Th2SnPbS6 [P-1], 2 + 2 superlattice | MACE-MPA-0+D3(BJ) (machine-learned potential) | compression modulus: 61 GPa
Ti2Cu5Ni5 [Pmma], 2 + 2 superlattice | MACE-MPA-0 (machine-learned potential) | compression modulus: 162 GPa
NbVCrAl [Ama2] | SevenNet-0 (machine-learned potential) | compression modulus: 180 GPa
LiSePS [Pm] | GGA-PBEsol | compression modulus: 37 GPa
TiNbPt2Si2 [Pmc21], 1 + 1 superlattice | PET-OMat-S (machine-learned potential) | compression modulus: 202 GPa
AuAlSn [P42/mmc], superlattice, 1/1 stacking | r²SCAN | compression modulus: 86 GPa
MoNi3Cu2Pd2 [Pmm2], superlattice, 1/1 stacking | PET-OMat-S (machine-learned potential) | compression modulus: 175 GPa
Mo2Pd3Au3 [Pmmm], 1 + 1 superlattice | PET-OMat-S (machine-learned potential) | compression modulus: 184 GPa
ScTiCuAl3 [P-6m2], superlattice, 2/2 stacking | MACE-MPA-0 (machine-learned potential) | compression modulus: 88 GPa
LiCoIrSi [F-43m], superlattice, 1/1 stacking | r²SCAN | compression modulus: 219 GPa
Sc2Os3Co [R-3m] | MACE-MPA-0 (machine-learned potential) | compression modulus: 220 GPa
B19 TiAu [Pmma] | GGA-PBEsol | compression modulus: 155 GPa
ScIr2Ge [I4/mmm] | GGA-PBEsol | compression modulus: 217 GPa
Pt2Mo-type MoNi2 [Immm] | PET-OMat-S (machine-learned potential) | compression modulus: 221 GPa
LaNb2Si2C [P4/mmm] | MACE-MPA-0 (machine-learned potential) | compression modulus: 150 GPa
NiSiGe [P4/mmm], superlattice, 2/2 stacking | GGA-PBEsol | compression modulus: 139 GPa
Pb2CdS3 [Immm] | GGA-PBEsol | compression modulus: 65 GPa
CoNi3Al2 [Cm] | PET-OMat-S (machine-learned potential) | compression modulus: 161 GPa
Cr4BC [P4/mbm], superlattice, 2/2 stacking | GGA-PBEsol | compression modulus: 332 GPa
CrRu3Zn2 [P4/mmm] | MACE-MPA-0 (machine-learned potential) | compression modulus: 191 GPa
strontium oxide [P63/mmc] | GGA-PBEsol | compression modulus: 90 GPa; vs experimental value: SrO (Fm-3m): bulk modulus = 88 GPa (ultrasonics)
CsRbCd2Sb2 [P4mm] | GGA-PBEsol | compression modulus: 20 GPa
VMoGe4 [Cmmm], superlattice, 1/1 stacking | PET-MAD-S 1.6 (machine-learned potential) | compression modulus: 150 GPa
PdTeSe [P-3m1], 4 + 4 superlattice | rVV10 | compression modulus: 59 GPa
Mn2Fe4SnSi [P4/nmm], superlattice, 2/2 stacking | PET-OMat-S (machine-learned potential) | compression modulus: 151 GPa
MnCu4ZnAl2 [P4/mmm] | PET-OMat-S (machine-learned potential) | compression modulus: 120 GPa
MgAlGaSe4 [P222], superlattice, 1/1 stacking | PET-OMAD-S (machine-learned potential) | compression modulus: 40 GPa
TiNbAl2 [P4/mmm], superlattice, 1/1 stacking | HSE | compression modulus: 139 GPa
Cr10SnGe [Cmmm], superlattice, 1/1 stacking | PET-OMat-S (machine-learned potential) | compression modulus: 192 GPa
CrRu2Zn2 [I4/mmm] | MACE-MPA-0 (machine-learned potential) | compression modulus: 161 GPa
LaYZn2As2O2 [P21/m], superlattice, 2/2 stacking | SevenNet-l3i5 (machine-learned potential) | compression modulus: 57 GPa
Ba2Ir3Pt [R-3m] | r²SCAN | compression modulus: 137 GPa